{"compound": "α-TiAu", "system": "Cu_Au, 1 of 16 replaced", "method": "DFT-HSE06", "density of electronic states g(E) within roughly 0.4 eV on either side of the Fermi level [states/eV per atom]": 0.386}
{"compound": "rock-salt CrN", "space_group": "Fm-3m", "system": "Pd substituting for Cr, 1 in 16", "method": "DFT-r2SCAN", "remark": "not the ground state", "density of electronic states g(E) within roughly 0.4 eV on either side of the Fermi level [states/eV per atom]": 0.379, "spin polarisation in the vicinity of the Fermi level [%]": 65.57, "maximum site-projected spin moment [μB]": 2.918}